Computed values

Pb2HfTiO6 in R3, no. 146 by r2SCAN with independent particles and HSE06's gap → Abbe value 21.7, difference in optical absorption threshold between polarizations 0.09 eV, high-frequency dielectric constant ε_∞ in the independent-particle approximation 3.97, theoretical maximum solar cell efficiency for a film 500 nm thick 0.0 %, abs. coeff. (589 nm) 0.00 per μm
alpha-Hg2MoO4 by r2SCAN with independent particles and HSE06's gap → Abbe value 7.8, difference in optical absorption threshold between polarizations 0.30 eV, high-frequency dielectric constant ε_∞ in the independent-particle approximation 6.09, theoretical maximum solar cell efficiency for a film 500 nm thick 6.9 %, abs. coeff. (589 nm) 0.00 per μm
Cu12Ti5O16 in I23 by r2SCAN with independent particles and HSE06's gap → Abbe value 14.4, difference in optical absorption threshold between polarizations 0.00 eV, high-frequency dielectric constant ε_∞ in the independent-particle approximation 3.49, theoretical maximum solar cell efficiency for a film 500 nm thick 0.9 %, abs. coeff. (589 nm) 0.00 per μm
LiCuB3N3I2 in P2, no. 3 by r2SCAN+rVV10 with independent particles and HSE06's gap → Abbe value 26.7, difference in optical absorption threshold between polarizations 0.28 eV, high-frequency dielectric constant ε_∞ in the independent-particle approximation 3.82, theoretical maximum solar cell efficiency for a film 500 nm thick 0.0 %, abs. coeff. (589 nm) 0.00 per μm